Calculated properties

Task: estimate the PBEsol on rescaled r2SCAN geometries result for F at a vacancy trap on the V sublattice of VSi₂ (vanadium disilicide) (P6₂22) (remark: not checked against measurements).
Answer: log10 of the vacancy concentration per host atom required to trap 50% of the F at 100 °C -38.2, log10 of the vacancy concentration per host atom required to trap 50% of the F at 400 °C -21.6 and log10 of the vacancy concentration per host atom required to trap 50% of the F at 800 °C -13.9

Task: estimate the r2SCAN meta-GGA result for F trapped at a vacancy of N in MoN (Pnma) (remark: not checked against measurements).
Answer: log10 of the vacancy concentration per host atom required to trap 50% of the F at 100 °C -50.8, log10 of the vacancy concentration per host atom required to trap 50% of the F at 400 °C -28.5 and log10 of the vacancy concentration per host atom required to trap 50% of the F at 800 °C -18.2

Q: What does RPBE on rescaled r2SCAN geometries give for one F atom captured by the Nb monovacancy in Nb₂N (diniobium nitride) (P3̄1m) (remark: not checked against measurements)?
A: The log10 of the vacancy concentration per host atom required to trap 50% of the F at 100 °C is -33.8, the log10 of the vacancy concentration per host atom required to trap 50% of the F at 400 °C is -18.9 and the log10 of the vacancy concentration per host atom required to trap 50% of the F at 800 °C is -12.0.